Task: estimate the r2SCAN meta-GGA result for an In atom (with a share of the trapped electrons; neighbours O at 2.22, 2.24 and 2.36 Å; nearest metal Ga at 3.05 Å; 2.69 Å from the defect) at interstitial H (charge -1; as a hydroxyl; nearest metals Zn at 2.5 Å, In at 2.5 Å, In at 2.7 Å, Zn at 2.7 Å and Zn at 2.8 Å) in amorphous InGaZnO4 (cooled at 270 K/ps) (remark: not checked against measurements; a learned potential made the glass; the structure isn't a minimum in HSE06; it may ionize in a larger cell; metals trap two of the electrons, and in HSE06 such forms are almost never as stable as charge +1; includes a lasting rearrangement of the glass; without the cell's charged background, about 0.2 eV higher per unit of positive charge; with the core hole its sign may differ).
Answer: In 1s binding energy shift without final-state effects, relative to the In average in the defect-free film 0.01 eV and initial-state In 1s core-level binding energy shift relative to the same atom in the defect-free structure -0.28 eV